Computed values

* Mg2TiRh4In [P4/mmm]: HSE06 computed band gap 0.00 eV
* LuTiSbO6 [P312]: SevenNet-0 (machine-learned potential) VRH shear modulus G 69.28 GPa, Hill Young's modulus EH 179.9 GPa, c11 275.6 GPa, c12 129.0 GPa, c13 99.98 GPa, c33 175.8 GPa